According to LDA, MoWCrPdN (space group Pmmm, no. 47) (remark: doubtful: it includes the strain energy of another functional's geometry) has an enthalpy of mixing ΔH_mix from the P4/mmm end members Mo2CrPdN and W2CrPdN of -24.73 meV/atom.